Simulation summary

α-cristobalite SiO2(101) with 4.9 single silanols per nm², reaction O-H* + YCp3 → O-Y(C5H5)2* + CpH (first ligand exchange), 1.63 nm² cell by RPBE//r²SCAN+rVV10 (remark: not checked against measurements) -> energy of adsorption before reaction, with negative values for bound states 0.12 eV, reaction energy from separated reactants to separated products -0.08 eV, reaction energy for the lowest-energy site found, between separated reactants and separated products -0.34 eV, reaction energy ΔE, separated reactants → adsorbed products (before desorption) -0.12 eV, product desorption energy 0.04 eV
Si(110):H (1 H per top Si), etch step (*Si)(*SiH)2SiH + CF3(g) → (*Si)(*SiH)2Si• + CHF3(g) (CF3• taking H), in-plane cell area of 1.25 nm² by HSE06-D3(BJ)//r²SCAN+rVV10 (remark: not checked against measurements) -> energy change on adsorption of the intact reactant (negative if bound) -0.14 eV, reaction energy from separated reactants to separated products -1.26 eV, energy of the adsorbed products relative to the separated reactants -1.42 eV, desorption energy of the gas-phase product 0.16 eV